α-aluminum oxide (space group R-3c), pair made of gallium on the aluminum site and carbon on the aluminum site, charge +2, spin 1/2, about C1 symmetry, nucleus: O with 4 Al at 1.88 to 2.04 Å, 2.43 Å from the atom with the most spin
functional: DD-PBE0 on HSE06 geometries
isotropic ¹⁷O HFCC: -26.5 MHz
anisotropic part b of the ¹⁷O hyperfine interaction (A∥ = a_iso + 2b): -25.0 MHz
¹⁷O C_Q: -0.94 MHz
N↑ − N↓ in the atom's Voronoi cell: 0.141 electrons

monoclinic hafnia (space group P21/c), pair made of titanium on the hafnium site and tin on the hafnium site, charge -1, spin 1/2, about C1 symmetry, nucleus: O with 1 Ti at 2.02 Å and 2 Hf at 2.03 to 2.09 Å, 2.02 Å from the atom with the most spin
functional: PBEsol on HSE06 geometries
isotropic ¹⁷O HFCC: 4.28 MHz
anisotropic part b of the ¹⁷O hyperfine interaction (A∥ = a_iso + 2b): -1.91 MHz
¹⁷O C_Q: -1.10 MHz
N↑ − N↓ in the atom's Voronoi cell: 0.009 electrons

ordered Hf0.5Zr0.5O2 (space group Pc), pair made of hydrogen in an interstitial position and tantalum on the hafnium site, polar orthorhombic phase, Hf and Zr in alternate (001) planes, charge -1, spin 1/2, about C1 symmetry, nucleus: O with 2 Zr at 2.05 to 2.16 Å, 1 Hf at 2.06 Å and 1 Ta at 2.75 Å, 2.75 Å from the atom with the most spin
functional: r2SCAN on HSE06 geometries
remark: in a test radical the isotropic part was over 25% off the all-electron value
isotropic ¹⁷O HFCC: -10.8 MHz
anisotropic part b of the ¹⁷O hyperfine interaction (A∥ = a_iso + 2b): -0.89 MHz

bixbyite In2O3 (space group Ia-3), Mo on In's site next to a vacancy of In, charge +1, spin 1/2, on the In site with 6 O at a mean 2.18 Å and the In site with 6 O at a mean 2.19 Å, about C1 symmetry, nucleus: O with 4 In at 2.16 to 2.22 Å, 2.66 Å from the atom with the most spin
functional: DD-PBE0 on HSE06 geometries
remark: this charge is never the stable one
isotropic ¹⁷O HFCC: -6.49 MHz
anisotropic part b of the ¹⁷O hyperfine interaction (A∥ = a_iso + 2b): -10.6 MHz
N↑ − N↓ in the atom's Voronoi cell: 0.058 electrons